Benchmark for vacancy-ordered double perovskite Cs2HfBr6

### Lattice constant a
| source | value | notes |
|---|---|---|
| r²SCAN | 10.97 Å | calculated |
| GGA-PBEsol | 10.79 Å | calculated |
| HSE | 11.14 Å | calculated |
| lab | 10.91 Å | K2PtCl6 type |

### Formation energy
| source | value | notes |
|---|---|---|
| GGA-PBE | -1.698 eV/atom | calculated |
| HSEsol | -1.857 eV/atom | calculated |
| TM | -1.934 eV/atom | calculated |
| PET-OMAD-S (machine-learned potential) | -1.821 eV/atom | calculated |
| r2SCAN+rVV10 | -1.926 eV/atom | calculated |
| DFT-LDA | -2.186 eV/atom | calculated |
| HSE | -1.905 eV/atom | calculated |
| r²SCAN | -2.049 eV/atom | calculated |
| r2SCAN+rVV10+SOC | -2.133 eV/atom | calculated |
| GGA-PBEsol | -1.836 eV/atom | calculated |
| PET-MAD-S 1.6 (machine-learned potential) | -2.053 eV/atom | calculated |
| lab | -1793 kJ/mol, or -2.065 eV/atom | formation enthalpy, 298 K |